With DFT-HSE06, we obtain for a Si vacancy with added H near the interface of amorphous SiO2 on amorphous InGaZnO4 (1.8 Å into the amorphous SiO2 from interface 1) (remark: one site in one model; includes a wider rearrangement of the stack; not checked against measurements) a binding energy relative to interstitial H 4.1 Å into amorphous SiO2, bound positive, midgap Fermi level of amorphous InGaZnO4 of 2.06 eV.